{"formula": "Ca6Ag16N", "sg": "Im-3m", "case": "(100) surface, ending in 4 Ag over Ca2Ag4 and, on the other side, ending in Ca4Ag4N over 4 Ag", "xc": "r²SCAN", "mean surface energy [J/m²]": 0.83, "mean tensile surface stress averaged over directions [N/m]": 0.5}
{"formula": "Co4TbB(0001)", "sg": "#191", "case": "terminated by 3 Co over TbB2", "xc": "r²SCAN", "work function [eV]": 4.53}
{"formula": "wurtsalt ZnZrN2", "sg": "P3m1", "case": "N vacancy, site 1c at 2/3 1/3 0.19, in equilibrium with the phases into which the crystal would decompose", "xc": "r²SCAN with HSE06 band edges", "remark": "further charges may be stable", "formation energy with Fermi level at valence band top (charge +3) [eV]": -1.42, "formation energy with Fermi level at valence band top (charge +2) [eV]": -0.67, "formation energy with Fermi level at valence band top (charge +1) [eV]": 0.19, "formation energy with Fermi level at valence band top (charge 0) [eV]": 2.68, "formation energy with Fermi level at valence band top (charge -2) [eV]": 8.22}
{"formula": "Al7ScN8", "sg": "#8", "case": "Cr-on-Sc substitution", "xc": "r²SCAN with HSE06 band edges", "emission width at 300 K (hole capture at charge 0) [eV]": 0.60}